Simulation summary

Within DFT-r2SCAN, Ca2BN2Cl (space group Pnma) is found to have a mean Bader basin volume (Ca) of 12.8 Å³, a mean Bader basin volume (B) of 3.5 Å³, a mean Bader basin volume (N) of 21.4 Å³ and a mean Bader basin volume (Cl) of 29.7 Å³.

Within r2SCAN+rVV10, Ag3TiS4 (space group P-43m) is found to have a mean Bader basin volume (Ag) of 22.8 Å³, a mean Bader basin volume (Ti) of 9.6 Å³ and a mean Bader basin volume (S) of 31.1 Å³.

CrHgF5 (space group C2/c) was studied in r2SCAN+U, where its mean Bader basin volume (Hg) equals 18.2 Å³, its mean Bader basin volume (Cr) equals 7.5 Å³ and its mean Bader basin volume (F) equals 14.5 Å³.

Within DFT-r2SCAN, NiPd3As8 (space group R-3) is found to have a mean Bader basin volume (Ni) of 12.0 Å³, a mean Bader basin volume (Pd) of 16.8 Å³ and a mean Bader basin volume (As) of 18.7 Å³.

Within DFT-r2SCAN, Pt2Rh5W (space group I4/mmm) is found to have a mean Bader basin volume (W) of 12.6 Å³, a mean Bader basin volume (Rh) of 13.9 Å³ and a mean Bader basin volume (Pt) of 16.2 Å³.

Within r2SCAN+U, SrCdMn2F8 (space group Cmmm) is found to have a mean Bader basin volume (Sr) of 16.8 Å³, a mean Bader basin volume (Cd) of 14.4 Å³, a mean Bader basin volume (Mn) of 10.7 Å³ and a mean Bader basin volume (F) of 16.1 Å³.

Fe2AlO5B (space group Pbam) was studied in r2SCAN+U, where its mean Bader basin volume (Fe) equals 9.3 Å³, its mean Bader basin volume (Al) equals 3.3 Å³, its mean Bader basin volume (B) equals 1.5 Å³ and its mean Bader basin volume (O) equals 12.3 Å³.

Within r2SCAN+rVV10, GeS (space group R3m) is found to have a mean Bader basin volume (Ge) of 17.4 Å³ and a mean Bader basin volume (S) of 23.7 Å³.

AlLi2K3F9 (space group P-3m1) was studied in DFT-r2SCAN, where its mean Bader basin volume (K) equals 16.5 Å³, its mean Bader basin volume (Li) equals 3.0 Å³, its mean Bader basin volume (Al) equals 3.0 Å³ and its mean Bader basin volume (F) equals 13.6 Å³.

AuPd5P (space group P4/mmm) was studied in DFT-r2SCAN, where its mean Bader basin volume (Pd) equals 15.5 Å³, its mean Bader basin volume (Au) equals 17.8 Å³ and its mean Bader basin volume (P) equals 12.0 Å³.

SnPdSr (space group P21/c) was studied in DFT-r2SCAN, where its mean Bader basin volume (Sr) equals 20.8 Å³, its mean Bader basin volume (Pd) equals 27.7 Å³ and its mean Bader basin volume (Sn) equals 31.8 Å³.

Within DFT-r2SCAN, CdK3F6 (space group P21/c) is found to have a mean Bader basin volume (K) of 19.7 Å³, a mean Bader basin volume (Cd) of 12.9 Å³ and a mean Bader basin volume (F) of 17.6 Å³.